| Compound | Space group | System | Functional | Mean outward shift of the defect site's first shell of neighbours [Å] | Largest shift of a host atom [Å] |
|---|---|---|---|---|---|
| In2AlN2P | Cm | neutral vacancy on the indium sublattice (site 3 of 4), 36-atom cell | DFT (r2SCAN) | -0.166 | 1.051 |
| Cd3Hg3Se5Te | P3m1 | neutral vacancy on the selenium sublattice (site 5 of 5), 36-atom cell | DFT-PBEsol | -0.042 | 1.461 |
| ordered W0.5Mo0.5S0.5Se1.5 | P3m1 | neutral tungsten-on-selenium antisite (site 2 of 3), 24-atom cell | rev-vdW-DF2 | -0.090 | 0.090 |
| AgAuF4 | I4/mcm | neutral silver-on-gold antisite, 24-atom cell | DFT (r2SCAN) | 0.030 | 0.035 |
| CdO | Fm-3m | neutral vacancy on the oxygen sublattice, 32-atom cell | DFT-PBEsol | -0.020 | 0.020 |
| byströmite (MgSb2O6) | - | neutral vacancy on the magnesium sublattice, 36-atom cell | DFT-PBEsol | 0.041 | 0.066 |
| Ge7C | P3m1 | neutral vacancy on the germanium sublattice (site 7 of 7), 32-atom cell | DFT-PBEsol | -0.372 | 0.401 |
| CaMg2Bi2 | P-3m1 | neutral Bi vacancy, 30-atom cell | DFT-PBEsol | -0.120 | 0.333 |